HSE06 on r2SCAN geometries gives an O atom (bonded to 1 In, 2 Ga and 1 Zn; 3.68 Å from the defect) at interstitial H (charge -1; as a hydroxyl; nearest metals Zn at 2.4 Å, Zn at 2.5 Å, Ga at 2.5 Å, Ga at 2.5 Å and In at 2.8 Å) in InGaZnO4 in the amorphous state (remark: such values missed their lab check; a learned potential made the glass; metals trap two of the electrons, and in HSE06 such forms are almost never as stable as charge +1; the sign means little, as η is near 1) a nuclear quadrupole coupling constant C_Q of ¹⁷O of -2.76 MHz.
LAK on r2SCAN geometries gives an In atom (neighbours O at 2.00, 2.15, 2.19, 2.20 and 2.26 Å; nearest metal Zn at 2.92 Å; 2.2 Å from the defect) at an O vacancy (charge +1; the missing O was bonded to 3 In and 1 Zn; nearest metals Zn at 1.8 Å, In at 2.2 Å, In at 2.3 Å, In at 2.5 Å and In at 3.6 Å) in amorphous In-Ga-Zn oxide (In:Ga:Zn = 5:1:3) (remark: not checked against measurements; a learned potential made the glass; it may ionize in a larger cell; the isotropic part lacks core polarization; this form is never the stable one in HSE06) a Fermi contact term for ¹¹⁵In of 503 MHz, a smallest-magnitude principal value of the ¹¹⁵In hyperfine tensor of 464 MHz, a ¹¹⁵In HFCC (intermediate-magnitude principal component) of 469 MHz and a ¹¹⁵In hyperfine interaction along the principal axis of strongest coupling of 575 MHz.
r²SCAN gives an In atom (bonded to 4 O and 1 H; to 5 O without the defect; 2.04 Å from the defect) at an O vacancy holding one H (charge +1; as H on metal; the missing O was bonded to 2 In and 1 Zn; nearest metals In at 1.9 Å, In at 2.2 Å, Zn at 3.0 Å, Ga at 3.2 Å and In at 3.7 Å) in amorphous In-Ga-Zn oxide (In:Ga:Zn = 3:1:1) (remark: such values missed their lab check, which had only other elements; a learned potential made the glass; includes a lasting rearrangement of the glass) a C_Q(¹¹⁵In) of 227 MHz and a η_Q of 0.68.
r2SCAN with semicore states gives an O atom (bonded to 2 In and 1 Ga at 1.82 to 2.13 Å) in amorphous In-Ga-Zn-O (In:Ga:Zn = 2:1:1) (defect-free, melt-quenched sample 5) (remark: such values missed their lab check; a learned potential made the glass) a nuclear quadrupole coupling constant C_Q of ¹⁷O of 5.00 MHz.
r2SCAN ΔSCF on r2SCAN+rVV10 geometries predicts that a Si atom (in Cl4H2NSi2; bonded to N, Cl and Si, and to O of the surface) of the adsorbed product of the step O-Si(SiCl3)Cl2* + NH3 → O-Si(SiCl3)Cl(NH2)* + HCl (earlier: Si2Cl6 binds at O-H and loses Cl as HCl; SiCl3 = trichlorosilyl) on α-cristobalite SiO2(101) with 4.9 Q³ silanols/nm² (coverage 0.61 × 10¹⁴ cm⁻²) (remark: its lab check passed, but had no case like this; the product may have lower forms) has a Si 2p3/2 BE (vs. E_vac of the adsorbate-free surface, one-point calibration to experiment) of 108.17 eV, a Si 2p3/2 core-level shift with respect to the substrate line of -0.48 eV, an initial-state part of BE(Si 2p3/2) − BE(substrate Si 2p3/2) of 0.11 eV and a final-state (screening) contribution to the Si 2p3/2 binding energy shift from the substrate line of -0.59 eV.
PBE0-D3(BJ)//ωB97X-D3(BJ) gives the gas-phase dissociative ionization e⁻ + Mo(Me-amd)2 → Mo(Me-amd) + Me-amd⁺ (rearranged) + 2 e⁻ (Me-amd: N,N'-dimethylacetamidinato) (remark: not checked against measurements) a thermodynamic threshold energy at 0 K of 12.93 eV.
DD-r2SCAN gives the (As_C + N_C) complex in cubic diamond (C) (most stable geometry for each charge state) a relaxation volume of the defect with charge +1, electron chemical potential at the VBM of 12.4 Å3, a relaxation volume at charge +1, Fermi level at the bottom of the conduction band of 13.2 Å3, a (dE_f/dε_∥)_min over orientations, (001) biaxial strain, tension positive, q = +1, E_F = E_VBM of -692 meV/%, a maximum dE_f/dε over defect orientations for biaxial tensile strain in the (001) plane, q = +1, E_F at the VBM of -554 meV/%, a strain derivative of the defect formation energy for uniaxial stress along [110] (tensile strain positive), charge state +1, E_F at the VBM, minimum over defect orientations of -438 meV/% and an upper limit over orientations of the formation energy vs. tensile strain slope, uniaxial stress along [110], charge +1, Fermi energy at the valence band edge of -247 meV/%.
detailed balance with unit sticking on rev-vdW-DF2 gives PtI2 adsorbed on Si-terminated PtSi(011) (axes b < a < c) (remark: this method missed its lab check on binding energies) a base-10 logarithm of the desorption rate constant in s⁻¹ at 200 °C of -30.6, a base-10 logarithm of the desorption rate constant in s⁻¹ at 300 °C of -22.3 and a base-10 logarithm of the desorption rate constant in s⁻¹ at 400 °C of -16.5.
rev-vdW-DF2 on r2SCAN+rVV10 geometries gives the reaction Ti-O + NH3 → Ti-NH2 + H-O of one molecule with one Ti-O bond in TiO2 in the amorphous state (one bond selected for low E_TS, r = 1.78 Å, CN(attacked Ti) = 5 O, CN(leaving O) = 2 Ti, θ(Ti–O–Ti) = 131°) (remark: barely checked against measurements; a learned potential made the glass; other bonds change too; probably about 0.2 eV too low, to judge by coupled cluster on molecules; the search is unsure in glasses with a metal; the attacked bond doesn't fully break) an E(TS) − E(free molecule) − E(empty glass) of 0.67 eV and an E_TS − E(lowest state of the molecule beside the bond) of 1.10 eV.
harmonic transition-state theory on r2SCAN+rVV10//rev-vdW-DF2 predicts that CO2* → CO* + O* on Ru(10-11) (remark: the same calculation in rev-vdW-DF2 missed its lab check on barriers) has a log10 of the forward rate constant in s⁻¹ at 200 °C of 10.1, a log10 of the forward rate constant in s⁻¹ at 300 °C of 10.8, a log10 of the forward rate constant in s⁻¹ at 400 °C of 11.2, a log10 k_b (s⁻¹ per site, unit coverages) at 300 °C of -1.0 and a log10 of the reactive sticking probability at 300 °C of 0.0.
rev-vdW-DF2 predicts that a 5-atom Mo cluster on monolayer MoTe2 (unreacted with the surface) (remark: the same calculation in r2SCAN+rVV10 missed its lab check; the flat form isn't level) has an energy of the heaped or upright form less the flat-lying form of -1.40 eV.
ωB97M-V//r2SCAN+rVV10 predicts that the reaction aniline → NHPh* + H* (by N-H scission, opening one of the surface's Si-Ge bonds) on Si0.5Ge0.5(100), with OH on each dimer's Si and H on its Ge, on alternate sides of the row (A = 1.22 nm² per cell) (remark: not checked against measurements; one random arrangement of the alloy) has a ΔE_r for forming the adsorbed products from the non-interacting reactants, with the surface annealed of -1.04 eV.